Computed values

Crystal	Symmetry	Functional	Remark	ΔE_mix vs. Pa3̄ PtAs₂ and Pa3̄ PdAs₂ [meV/atom]
monoclinic PdPtAs₄	P2₁/c, no. 14	optB88-vdW	doubtful: it includes the strain energy of another functional's geometry	0.826